(101) As10 Ru4 Sb2 Th1 surface in C2/m by r²SCAN => E$_{surf}$ 1.53 J/m2
(010) Al4 Na1 O27 Re4 W3 surface in Pmc2$_1$ by r²SCAN => E$_{surf}$ 1.08 J/m2
(101) B1 Mo2 surface in Fddd by r²SCAN => E$_{surf}$ 3.15 J/m2
(10-11) O2 Ti1 surface in P-31m by r²SCAN => E$_{surf}$ 0.94 J/m2; vs measured: O2 Ti1 (rutile, P42/mnm): mean surface energy 2.2 J/m² (calorimetry)
(201) Cr1 Nd1 O1 S2 surface in C2/m by r²SCAN (remark: may be polar) => E$_{surf}$ 0.96 J/m2
(0001) Cl2 Ni1 Se4 W2 surface in P-3m1 by r2SCAN+rVV10 => E$_{surf}$ 0.19 J/m2
(001) Se4 Sn2 Zr1 surface in C2/m by r2SCAN+rVV10 => E$_{surf}$ 0.14 J/m2
(111) ZrF$_4$·3H$_2$O surface in P-1 by r2SCAN+rVV10 => E$_{surf}$ 0.38 J/m2
(010) Ag2 Ge1 Hg1 S1 Se3 surface in Cm by r2SCAN+rVV10 => E$_{surf}$ 0.46 J/m2
Sn4Si2Se3S5 in P1, (10-1) surface by r2SCAN+rVV10 => E$_{surf}$ 0.20 J/m2
(131) Ca1 O5 Sc3 surface in Cmcm by r²SCAN => E$_{surf}$ 1.20 J/m2
(102) B2 Be1 S4 surface in I-4 by r²SCAN => E$_{surf}$ 0.59 J/m2
(101) B4 Mn1 surface in P4$_2$/nmc by r²SCAN => E$_{surf}$ 0.42 J/m2
Pb2FeTaO6 in I4mm, (213) surface by r²SCAN (remark: may be polar) => E$_{surf}$ 0.90 J/m2
(010) Li3 P1 Se4 surface in Pmn2$_1$ by r2SCAN+rVV10 => E$_{surf}$ 0.32 J/m2
(321) Au1 Ba1 P1 Sr1 surface in F-43m by r2SCAN+rVV10 => E$_{surf}$ 0.74 J/m2
(112) ordered Ga$_{0.5}$Al$_{0.5}$Bi surface in P-4m2 by r²SCAN => E$_{surf}$ 0.44 J/m2
Pt5Si3 in Pbam, (100) surface by r²SCAN => E$_{surf}$ 1.27 J/m2
(101) Cd1 S2 Sb2 Se2 surface in C2/m by r2SCAN+D4 => E$_{surf}$ 0.29 J/m2
CaPrCo4P4 in P4/mmm, (103) surface by r²SCAN => E$_{surf}$ 1.14 J/m2
TaW2B in Cmcm, (111) surface by GGA-PBEsol => E$_{surf}$ 3.55 J/m2
(100) Ba1 La2 S4 surface in I-42d by r²SCAN => E$_{surf}$ 0.65 J/m2
Y2MnO5 in C2/m, (110) surface by GGA-PBEsol => E$_{surf}$ 1.31 J/m2
Tm3O4F in R-3m, (0001) surface by r²SCAN => E$_{surf}$ 0.45 J/m2
(101) Al3 Ge10 P3 surface in Pmm2 by r2SCAN+rVV10 (remark: may be polar) => E$_{surf}$ 1.31 J/m2
(0001) As1 S1 Sc1 surface in P3m1 by r²SCAN => E$_{surf}$ 0.06 J/m2
(10-12) Mn1 Mo3 O8 Zn1 surface in P6$_3$mc by r2SCAN+U (remark: may be polar) => E$_{surf}$ 1.28 J/m2
MgAgGa in Pnma, (112) surface by r²SCAN (remark: perhaps lowered by a distortion) => E$_{surf}$ 0.91 J/m2
(001) N4 Sc6 Zn1 surface in I4/mmm by r²SCAN => E$_{surf}$ 1.33 J/m2
(100) Ga1 La1 O9 Sr2 V2 surface in C2 by r²SCAN => E$_{surf}$ 1.07 J/m2
(101) Cr2 Zr1 surface in I4$_1$/amd by r²SCAN => E$_{surf}$ 2.03 J/m2
Sr6Mg23Bi in Fm-3m, (100) surface by r²SCAN => E$_{surf}$ 0.61 J/m2